Computed values

AuCo4Sc [#216] / LDA (remark: doubtful) / electronic DOS in a window of about ±0.2 eV centered on the Fermi energy 1.500 states/eV per atom
BiIn [#129] / HLE17 / electronic DOS in a window of about ±0.2 eV centered on the Fermi energy 0.261 states/eV per atom / mean magnitude of the group velocity on the Fermi surface 6.649 10⁵ m/s